Simulation summary

formula	symmetry	case	functional	remark	surface energy σ [J/m^2]
Ta2NbIr(110) surface	Fm-3m	9.0 Å thick film	DFT-PBEsol	-	2.78
Ni3Al4	C2/m	(001) surface, 13.6 Å film	DFT-PBE	doubtful: it includes the strain energy of another functional's geometry	1.39
InAl2N3(110) surface	Cmc21	14.7 Å thick film	DFT (r2SCAN)	-	2.06
Al3PN2	Cmc21	(110) surface, 5.0 Å film	PBE+D3(BJ)	doubtful: it includes the strain energy of another functional's geometry	1.58
RbLaF4(11-20) surface	R-3m	8.3 Å thick film	PBEsol+D3(BJ)	-	0.65
trirutile MgBi2O6(100) surface	-	9.7 Å thick film	DFT (LDA)	doubtful: it includes the strain energy of another functional's geometry	1.30
LaSbTe(100) surface	P4/nmm	11.1 Å thick film	PW91	doubtful: it includes the strain energy of another functional's geometry	0.78
Li2TaNbO6	R-3	(11-20) surface, 10.4 Å film	DFT-PBE	-	0.83
In2CTe(11-20) surface	R3m	4.0 Å thick film	DFT-PBE	-	0.36
MoFeAl6(010) surface	C2/m	9.1 Å thick film	DFT-PBEsol	doubtful	1.78
ordered Cd0.5Hg0.5S0.5Te0.5(11-20) surface	R3m	6.6 Å thick film	DFT (LDA)	doubtful: it includes the strain energy of another functional's geometry	0.32
Ga3AsN2(010) surface	Cmc21	8.9 Å thick film	DFT (LDA)	-	1.19